First-principles data

theta-Al2O3 (C2/m), N on O's site, on the O site with 3 Al neighbours at a mean 1.79 Å, net spin 0 μB at charge +1 and 1 μB at charge 0 by DD-r2SCAN (remark: a lower electronic state was found; such values missed their lab check) => Franck–Condon relaxation energy in charge state +1 after a vertical transition from charge state 0 2.29 eV, SHR in charge state +1, from the geometry of charge state 0 26, effective phonon energy at charge +1, +1/0 configuration coordinate 84 meV, Franck–Condon relaxation energy in charge state 0 after a vertical transition from charge state +1 4.98 eV, SHR in charge state 0, from the geometry of charge state +1 100, effective phonon energy at charge 0, +1/0 configuration coordinate 46 meV
diamond cubic Si (Fd-3m), interstitial F next to interstitial O, net spin 0 μB at charge +1 and 1 μB at charge 0 by r²SCAN (remark: one charge is never the lowest (negative U); such values missed their lab check) => Franck–Condon relaxation energy in charge state +1 after a vertical transition from charge state 0 0.49 eV, SHR in charge state +1, from the geometry of charge state 0 12, effective phonon energy at charge +1, +1/0 configuration coordinate 39 meV, effective phonon energy at charge 0, +1/0 configuration coordinate 20 meV, PL band width W(0 K) for hole capture by the 0 state 0.19 eV